Computed values

## 4H-silicon carbide [P63mc], +0.5% biaxial strain parallel to (0001)
DFT-PBE results
calculated E_gap: 2.25 eV
measured: unstrained SiC (4H, P63mc): band gap 3.2 eV (indirect)

## SrHfNi2Sb2 [R3m], uniaxially strained by +1% along [1-100]
DFT-PBEsol results
calculated E_gap: 0.00 eV

## Ag2TaNbO6 [C2]
DFT-PBE results
hole eff. mass (directional harmonic avg.): 1.340 m0

## ZrSiC2 [P3m1]
DFT (LDA) results
remark: doubtful
electron band mass: 0.99 m0

## Pt3NiGeSi3 [Pm], uniaxially strained by +2% along [100]
DFT-PBEsol results
mean density of states in a window of roughly ±0.2 eV centred on E_F: 0.276 states/eV per atom
E_strain: 2.806 meV atom⁻¹
uniaxial stress (tension positive): 2.994 GPa

## vacancy-ordered double perovskite Rb2TeCl6 [Fm-3m], -3.6% biaxial strain in the (001) plane, other dimensions held
AM05 results
hole eff. mass (directional harmonic avg.): 1.705 m0
E_strain: 6.277 meV atom⁻¹
⟨σ_∥⟩ (tension positive): -0.989 GPa

## AlBN2 [R3m]
DFT-r2SCAN results
volume per atom: 8.2 A^3/atom

## CaCdF4 [Cmmm]
DFT-r2SCAN results
remark: doubtful
hole eff. mass (directional harmonic avg.): 2.442 m0

## GaAlAsBi [I212121]
DFT-PBEsol results
bulk elastic modulus: 54 GPa

## K3ClI2 [P-3m1], -2.4% biaxial strain parallel to (11-20)
DFT-PBEsol results
total (electronic + ionic) dielectric constant: 5.4

## ZrGeSi2O8 [I-4], +1.5% biaxial strain parallel to (001)
HSE06@PBE results
calculated lowest direct bandgap: 3.796 eV

## TiFe3O6 [R3], -1% biaxial strain parallel to (0001)
DFT (LDA) results
volume per atom: 9.4 A^3/atom

## Hf3NbSe8, isolated sheet
DFT-PBEsol results
mean distance to the closest neighbouring atom: 2.622 Å
z_max − z_min of the atomic positions: 3.220 Å
lattice constant a: 7.260 Å
avg. NN distance at the Nb site (6 neighbors): 2.607 Å

## 1T-hafnium disulfide [P-3m1], +0.75% shear, axes [1-100] and [0001]
PBE+D3(BJ) results
total (electronic + ionic) dielectric constant: 30.2
measured: unstrained HfS2 (CdI2 type, P-3m1): static permittivity 23.1 (in the basal plane, 298 K, from oscillator fit to reflectance, infrared reflectance)

## MgZn3S2Se2 [P3m1], uniaxially strained by +3% along [1-100]
DFT (LDA) results
calculated lowest direct bandgap: 1.254 eV

## zinc-blende beryllium oxide, -0.8% biaxial strain parallel to (111)
WC results
E_strain: 1.608 meV atom⁻¹
⟨σ_∥⟩ (tension positive): -4.566 GPa